At the level of a mean-field microkinetic model on rev-vdW-DF2 (worse than guessing on published processes), thermal ALD of HfSi on Si-terminated HfSi(210) (axes b < c < a) from Hf(CH3O)(MeCp)2(CH3), then SiH3Cl (doses: 10 Pa for 2 s then 100 Pa for 10 s, with 5 s purges) (remark: this model missed its lab check; the model has no sink for the precursor's carbon, so any that stays limits growth; no growth of HfSi, with solid SiC favoured; that may be false, as this functional puts deposition too far uphill) shows a net Hf gain per ALD cycle at a substrate temperature of 100 °C of 0.00 atoms/nm², a net Si gain per ALD cycle at a substrate temperature of 100 °C of 0.00 atoms/nm², a net Hf gain per ALD cycle at a substrate temperature of 200 °C of 0.00 atoms/nm², a net Si gain per ALD cycle at a substrate temperature of 200 °C of 0.00 atoms/nm², a net Hf gain per ALD cycle at a substrate temperature of 300 °C of 0.00 atoms/nm² and a net Si gain per ALD cycle at a substrate temperature of 300 °C of 0.00 atoms/nm².